DFT-HSE06 predicts that a vanadium substitutional on yttrium in CaY2O4 (Cmcm, no. 63) (site fraction 1/8) has an a-axis length of 3.266 Å, a b-axis length of 10.84 Å, a unit-cell edge length c of 10.77 Å, a mean distance between the dopant and its 6 nearest neighbours of 2.122 Å and a relative variation of the volume per atom of -3.159 %. DFT-PBEsol gives a germanium substitutional on indium in L21 ErCu2In (site fraction 1/8) an a-axis length of 6.496 Å, a mean distance between the dopant and its 8 nearest neighbours of 2.775 Å and a relative variation of the volume per atom of -1.295 %. DFT-r2SCAN gives N substituting for O (next to 2 Ir and 1 Ni) in IrNiO4 (I41md) (1 in 16) an a-axis length of 6.239 Å, a unit-cell edge length c of 6.074 Å, a mean distance between the dopant and its 3 nearest neighbours of 1.894 Å and a relative variation of the volume per atom of -0.487 %. DFT-r2SCAN predicts that an antimony substitutional on bismuth in Sr2ZnPBi (P-1, no. 2) (site fraction 1/6) has an a-axis length of 4.488 Å, a b-axis length of 7.639 Å, a unit-cell edge length c of 9.445 Å, a mean distance between the dopant and its 2 nearest neighbours of 2.662 Å and a relative variation of the volume per atom of -0.525 %. DFT-r2SCAN gives C16 Al2Cu an a-axis length of 6.011 Å and a unit-cell edge length c of 4.775 Å. When it is measured, a = 6.07, c = 4.89 Å (khatyrkite, X-ray diffraction). DFT-r2SCAN gives Cu substituting for Ag in SrAg2Si2 (I4/mmm) (25% Cu) an a-axis length of 4.344 Å, a unit-cell edge length c of 10.32 Å, a mean distance between the dopant and its 4 nearest neighbours of 2.501 Å and a relative variation of the volume per atom of -3.554 %. DFT-r2SCAN gives a hafnium substitutional on zirconium in Ba2ScZrO6 (Fm-3m, no. 225) (site fraction 1/4) an a-axis length of 8.383 Å, a mean distance between the dopant and its 6 nearest neighbours of 2.081 Å and a relative variation of the volume per atom of -0.237 %. DFT-r2SCAN predicts that Cd substituting for La in fergusonite LaNbO4 (C2/c) (1 in 4) has an a-axis length of 7.852 Å, a b-axis length of 11.41 Å, a unit-cell edge length c of 5.547 Å, a mean distance between the dopant and its 8 nearest neighbours of 2.460 Å and a relative variation of the volume per atom of -2.756 %. DFT-r2SCAN gives Al substituting for Si (site 5 of 5) in Sn5Ge2Si5 (P3m1) (1 in 15) an a-axis length of 4.190 Å, a unit-cell edge length c of 20.93 Å, a mean distance between the dopant and its 4 nearest neighbours of 2.599 Å and a relative variation of the volume per atom of 0.338 %. DFT-r2SCAN gives a bismuth substitutional on zinc in Cu2ZnSnS4 (I-4, no. 82) (site fraction 1/4) an a-axis length of 5.480 Å, a unit-cell edge length c of 11.02 Å, a mean distance between the dopant and its 4 nearest neighbours of 2.689 Å and a relative variation of the volume per atom of 4.370 %. DFT-r2SCAN gives Zr2N2Te (P63/mmc, no. 194) an a-axis length of 3.705 Å, a unit-cell edge length c of 14.09 Å, a theoretical density of 6.704 g cm⁻³, a mean nearest-neighbour (NN) spacing of 2.347 Å and a minimum interatomic distance of 2.159 Å. DFT-r2SCAN gives Ti2IrRhNi2Al2 (P-4m2) an a-axis length of 4.217 Å and a unit-cell edge length c of 6.045 Å.